Crystal; Case; Functional; Remark; Most stable defect charge state with the Fermi energy at the amorphous HfO2 valence-band edge [e]; Stable charge state with the Fermi level at the conduction band minimum of a-HfO2 [e]
O vacancy with Mg in place of Hf beside it near the interface of amorphous HfO2 on amorphous SiO2; d_int = 1.2 Å (in a-HfO2, from interface #1); TASK; "one site in one model; shallow levels aren't counted; a nearby site is lower; a lower state of another sort isn't counted"; 0.00; -2
O_i point defect near the interface of a-HfO2 on a-Al2O3; amorphous Al2O3 side of interface 1, depth 1.9 Å, bound to 1 Al and 2 Hf in the +2 charge state, 2 Al and 1 Hf in the -2 state; TASK; "one site in one model; shallow levels aren't counted; the defect moves or rebonds away from this site; its depth differs with its charge"; 2; -2